According to DFT (PBEsol), a vanadium-for-molybdenum substitution in barium molybdate in No. 141 (substitution level 1/8) has a total spin moment m$_s$ of the cell of 1 μ_B and a highest spin moment of any atom of 0.222 μ_B.
At the LC-ωPBE level, a neutral native hafnium interstitial in AlAuHf in No. 216 (supercell of 48 atoms) (remark: doubtful: the run may have ended in a false, metastable or unconverged electronic or spin state) shows a total spin moment m$_s$ of the cell of 2 μ_B and a highest spin moment of any atom of 0.056 μ_B.
According to DFT (r2SCAN), a neutral calcium vacancy defect in CaINSr in No. 186 (supercell of 32 atoms) has a total spin moment m$_s$ of the cell of 2 μ_B and a highest spin moment of any atom of 0.614 μ_B.
According to BEEF-vdW, a strontium-for-yttrium substitution in thortveitite-type yttrium disilicate (substitution level 1/6) has a total spin moment m$_s$ of the cell of 0.995 μ_B and a highest spin moment of any atom of 0.162 μ_B.
According to optB88-vdW, a neutral native nitrogen interstitial in thorium(IV) nitride in No. 166 (supercell of 28 atoms) (remark: doubtful: the moment doesn't fit the electron count, so bands are partly filled on this k-mesh) has a total spin moment m$_s$ of the cell of 0.556 μ_B and a highest spin moment of any atom of 0.112 μ_B.
According to DFT (r2SCAN), a gallium-for-germanium substitution (site 3 of 3) in Cu$_3$Ge$_5$K$_2$O$_{14}$ in No. 2 (substitution level 1/5) has a total spin moment m$_s$ of the cell of 2 μ_B and a highest spin moment of any atom of 0.619 μ_B.
At the DFT (r2SCAN) level, a nitrogen-for-oxygen substitution in ilmenite nickel titanate (substitution level 1/24) (remark: not the ground state) shows a total spin moment m$_s$ of the cell of 15 μ_B and a highest spin moment of any atom of 1.654 μ_B.
At the WC level, a barium-for-rubidium substitution in Cl$_5$NiRb$_2$ in No. 107 (substitution level 1/8) shows a total spin moment m$_s$ of the cell of 5 μ_B and a highest spin moment of any atom of 1.082 μ_B.
According to r²SCAN+D3(BJ)-ATM, an arsenic-for-oxygen substitution (next to 2 Cd and 2 Zn) in CdO$_5$Zn$_4$ in No. 44 (substitution level 1/15) has a total spin moment m$_s$ of the cell of 1 μ_B and a highest spin moment of any atom of 0.321 μ_B.
According to rVV10, Mo substituting for Cd in Cd2GeAs4 in Pnma (1 in 8) (remark: doubtful: the moment doesn't fit the electron count, so bands are partly filled on this k-mesh) has a total spin moment m$_s$ of the cell of 1.71 μ_B and a highest spin moment of any atom of 1.210 μ_B.
According to PBEsol+SOC, a neutral Li interstitial in Ba2UNiO6 in Fm-3m (40-atom cell) (remark: doubtful: the moment doesn't fit the electron count, so bands are partly filled on this k-mesh) has a total spin moment m$_s$ of the cell of 8.774 μ_B, a highest spin moment of any atom of 1.453 μ_B and a largest orbital moment magnitude on any atom of 0.286 μ_B.
According to DFT (PBEsol), Se substituting for Ga in zinc-blende GaP in F-43m (3.7% Se) (remark: doubtful) has a total spin moment m$_s$ of the cell of 0.223 μ_B and a highest spin moment of any atom of 0.032 μ_B.
According to r²SCAN+D3(BJ), a tantalum-for-calcium substitution in cubic calcium metasilicate perovskite in No. 221 (substitution level 1/8) has a total spin moment m$_s$ of the cell of 2.926 μ_B and a highest spin moment of any atom of 1.959 μ_B.
According to DFT (r2SCAN), a niobium-for-hafnium substitution (site 2 of 3) in a sheet of Hf$_3$S$_4$Se$_4$Ti (substitution level 1/9) (remark: doubtful: the moment doesn't fit the electron count, so bands are partly filled on this k-mesh) has a total spin moment m$_s$ of the cell of 0.500 μ_B and a highest spin moment of any atom of 0.277 μ_B.
According to DFT (PBEsol), a neutral H vacancy (site 1 of 2) in RbH4VO2F4 in C2/c (24-atom cell) has a total spin moment m$_s$ of the cell of 3 μ_B and a highest spin moment of any atom of 1.379 μ_B.
At the DFT (r2SCAN) level, a chlorine-for-selenium substitution (6-fold site) in CaMnSe$_3$Sr in No. 63 (substitution level 1/18) (remark: not the ground state) shows a total spin moment m$_s$ of the cell of 29 μ_B and a highest spin moment of any atom of 4.270 μ_B.